crystal & symmetry & method & remark & ΔEf [eV atom⁻¹] \\
\hline
Sr₂CaBN₃ & P4/mmm & HSE06 hybrid DFT & doubtful: it includes the strain energy of another functional's geometry & -0.99 \\
Mg2CdZnTe4 & C2 & SCAN+rVV10 & doubtful: it includes the strain energy of another functional's geometry & -0.69 \\
Ni₂RuAl₄ & R3m & HSE06 hybrid DFT & doubtful: it includes the strain energy of another functional's geometry & -0.22 \\
ZrBi₂Sb & Cmc2₁ & BEEF-vdW & doubtful: it includes the strain energy of another functional's geometry & -0.19 \\
Sc2FeCo3 & R-3m & DFT (PBEsol) & - & -0.35 \\
Cu3AgCd2Si2S8 & C2 & HSE06 hybrid DFT & - & -0.61 \\
GaAsS₄ & I-4 & SCAN+rVV10 & - & -0.39 \\
Ge₃NbO₈ & Cmmm & DFT (PBEsol) & - & -1.56 \\
V₆MoFe & P4/mmm & DFT (PBEsol) & - & -0.11 \\
Zn₇S₅SeTe & R3m & OFR2 & doubtful: it includes the strain energy of another functional's geometry & -0.52 \\
Pd₃InSn₂Sb₆ & R-3 & MACE-MPA-0 (machine-learned potential) & - & -0.23 \\
TaV3Co4Ge4 & Pm & HSE06 hybrid DFT & - & -0.18 \\
SrScS₂ & R-3m & DFT (PBEsol) & - & -2.05 \\
Ag2HgSnSe3Te & Cm & PBEsol+D3 & doubtful: it includes the strain energy of another functional's geometry & -0.15 \\
BaCu₂O₄ & I4₁/a & HSE06 hybrid DFT & doubtful: it includes the strain energy of another functional's geometry & -1.17 \\
LuZnSbO & P4/nmm & MACE-MPA-0 (machine-learned potential) & doubtful: it relaxed to a cell whose proportions differ from the given one's by over 8% & -1.76 \\
Ba₄AsTe₂Br & I4/mmm & WC & - & -1.70 \\
Ba3SiAlSn2 & Imm2 & PET-MAD-S 1.6 (machine-learned potential) & - & -0.66 \\
YZrFeGe₂ & C2/m & WC & doubtful: it includes the strain energy of another functional's geometry & -0.68 \\
W₂CoAl₃ & R-3m & HSE06 hybrid DFT & doubtful: it includes the strain energy of another functional's geometry & -0.17 \\
ordered CuGe₀.₅Sn₁.₅O₃ & Cm & HSE06 hybrid DFT & - & -1.08 \\
FeMoB₂ & Amm2 & RPA@PBEsol & doubtful: it includes the strain energy of another functional's geometry & -0.35 \\
Ru2CoPt4Cu & P4/mmm & r2SCAN meta-GGA & - & 0.02 \\
Sr₂RuCuZn₆ & C2/m & WC & - & -0.09 \\